Q: What does r2SCAN give for a (0 0 1) slab of As1 B1 Ge22 Ni20 Pt4 (space group P1) (slab: large)?
A: The ΔE_H2O* (r2SCAN) is -0.53 eV, the ΔE_NH3* (r2SCAN) is -1.28 eV and the H2O adsorption energy minus NH3 adsorption energy with the r2SCAN meta-GGA functional is 0.75 eV.

Task: estimate the r2SCAN result for a (2 0 1) slab of Cu2 In1 La2 (space group P4/mbm).
Answer: ΔE_H2O* (r2SCAN) -0.81 eV, ΔE_NH3* (r2SCAN) -0.82 eV and H2O adsorption energy minus NH3 adsorption energy with the r2SCAN meta-GGA functional 0.010 eV

Task: estimate the r2SCAN result for a (0 1 1) slab of Cu6 Ir1 O8 (space group P-1) (slab: large).
Answer: ΔE_H2O* (r2SCAN) -1.20 eV, ΔE_NH3* (r2SCAN) -1.58 eV and H2O adsorption energy minus NH3 adsorption energy with the r2SCAN meta-GGA functional 0.39 eV

Q: What does r2SCAN give for a (0 1 0) slab of Co2 P5 Si1 (space group C2/m) (slab: large)?
A: The ΔE_H2O* (r2SCAN) is -0.63 eV, the ΔE_NH3* (r2SCAN) is -1.09 eV and the H2O adsorption energy minus NH3 adsorption energy with the r2SCAN meta-GGA functional is 0.46 eV.

Q: What does r2SCAN give for the (100) surface of Ag14ZnSn (space group Amm2)?
A: The ΔE_H2O* (r2SCAN) is -0.24 eV, the ΔE_NH3* (r2SCAN) is -0.46 eV and the H2O adsorption energy minus NH3 adsorption energy with the r2SCAN meta-GGA functional is 0.23 eV.

Task: estimate the r2SCAN result for a (1 1 1) slab of Co8 N1 (space group Fm-3m).
Answer: ΔE_H2O* (r2SCAN) -0.73 eV, ΔE_NH3* (r2SCAN) -1.05 eV and H2O adsorption energy minus NH3 adsorption energy with the r2SCAN meta-GGA functional 0.32 eV

Q: What does r2SCAN give for a (2 1 2) slab of Co5 Ir2 Pd8 (space group P-1) (slab: large)?
A: The ΔE_H2O* (r2SCAN) is -0.54 eV, the ΔE_NH3* (r2SCAN) is -1.14 eV and the H2O adsorption energy minus NH3 adsorption energy with the r2SCAN meta-GGA functional is 0.61 eV.

Q: What does r2SCAN give for the (110) surface of Mo5As4 (space group I4/m) (slab: large)?
A: The ΔE_H2O* (r2SCAN) is -0.67 eV, the ΔE_NH3* (r2SCAN) is -1.03 eV and the H2O adsorption energy minus NH3 adsorption energy with the r2SCAN meta-GGA functional is 0.36 eV.

Task: estimate the r2SCAN result for a (0 0 1) slab of Ag5 Mg2 Pt13 (space group C2/m) (slab: large).
Answer: ΔE_H2O* (r2SCAN) -0.34 eV and ΔE_NH3* (r2SCAN) -0.95 eV

Q: What does r2SCAN give for a (0 3 1) slab of B2 Ni9 Si1 (space group Pnma) (slab: large)?
A: The ΔE_H2O* (r2SCAN) is -0.75 eV, the ΔE_NH3* (r2SCAN) is -1.26 eV and the H2O adsorption energy minus NH3 adsorption energy with the r2SCAN meta-GGA functional is 0.51 eV.

Q: What does r2SCAN give for a (10-10) slab of B4 Ru1 W1 (space group P-6m2) (slab: large)?
A: The ΔE_H2O* (r2SCAN) is -0.79 eV, the ΔE_NH3* (r2SCAN) is -1.34 eV and the H2O adsorption energy minus NH3 adsorption energy with the r2SCAN meta-GGA functional is 0.55 eV.

Task: estimate the r2SCAN result for a (1 1 0) slab of Ta1 W7 (space group Im-3m).
Answer: ΔE_H2O* (r2SCAN) -0.87 eV, ΔE_NH3* (r2SCAN) -1.22 eV and H2O adsorption energy minus NH3 adsorption energy with the r2SCAN meta-GGA functional 0.35 eV